DFT results

- CuAlP2Se6 (R3), at 300 K: r2SCAN+rVV10 ω at 50% κ_ph accumulation (100 nm grains) 44 cm-1, ω at 90% κ_ph accumulation (100 nm grains) 87 cm-1
- Al2Si2O7 (C2/m): r2SCAN Froehlich coupling parameter of the electron polaron 2.42, electron polaron stabilization energy 190 meV, electron polaron mass 0.69 m_0, average LO phonon energy 76 meV
- Na5Pr4Ge4O16F (I-4): r2SCAN maximum phonon wavenumber 835 cm-1, highest long-wavelength LO phonon frequency ω_LO 835 cm-1, centroid of the phonon DOS 318 cm-1, Debye temperature from the mean phonon frequency 610 K, largest gap in the phonon spectrum 187 cm-1, phonon zero-point energy E_ZP 59.2 meV/atom
- Zn3P2S8 (P-4n2), positive charge carriers (holes): r2SCAN with spin–orbit coupling Seebeck coefficient (1e+18 cm⁻³ doping, 900 K) 721 uV/K, Seebeck coefficient (1e+19 cm⁻³ doping, 900 K) 523 uV/K, Seebeck coefficient (1e+20 cm⁻³ doping, 900 K) 328 uV/K, Seebeck coefficient (1e+21 cm⁻³ doping, 900 K) 154 uV/K
- ScGa2 (Imma): r2SCAN percentage change in lattice constant a for a volume change of 1% 0.21, percent change in lattice parameter b per 1% change in volume 0.38, linear strain along c (%) per 1% increase in volume 0.41
- CaY4Si3O13 (P63): r2SCAN wavenumber ν̃ of the most intense IR line 948 cm-1, I_IR of the strongest band 4423 km/mol, summed IR intensity ΣI_IR 16085 km/mol, highest polar longitudinal optical phonon frequency 1031 cm-1
- GeAs4Se8 (F-43m): r2SCAN+rVV10 and r2SCAN Froehlich coupling parameter of the electron polaron 0.441, electron polaron stabilization energy 9.2 meV, electron polaron mass 0.20 m_0, hole Fröhlich parameter α_h 0.805, E_bind of the hole polaron 17 meV, hole polaron effective mass 0.68 m_0
- SrCuAs (P63/mmc): r2SCAN gravimetric heat capacity (T = 300 K) 0.326 kJ/(kg K)
- ZnTiTeO6 (P-31c), at T = 300 K: r2SCAN lattice thermal conductivity (k_L) 3.4 W/m·K, monoisotopic lattice thermal conductivity 3.4 W/m·K, polycrystalline lattice thermal conductivity (100 nm grain size) 2.8 W/m·K, phonon thermal diffusivity D_ph 1.2 mm²/s, C_V 2.74 MJ/(m³ K), heat-capacity-weighted anharmonic phonon linewidth as a percentage of frequency 2.9
- AlSiP (P3m1): r2SCAN wavenumber ν̃ of the most intense IR line 436 cm-1, I_IR of the strongest band 461 km/mol, summed IR intensity ΣI_IR 1040 km/mol, highest polar longitudinal optical phonon frequency 504 cm-1
- LiYS2 (R-3m): r2SCAN convex hull distance ΔE_hull 0.0 meV/atom, crystal binding energy relative to isolated atoms 5.02 eV per atom, calculated density 3.25 g/cc
- IrSF (P3m1): r2SCAN and r2SCAN+rVV10 high-frequency dielectric constant 8.62, ionic contribution to the dielectric constant 5.54, optical refractive index 2.94, double refraction 1.258, reflectivity below the band gap 0.242, α_e 7.82 Å³ per formula unit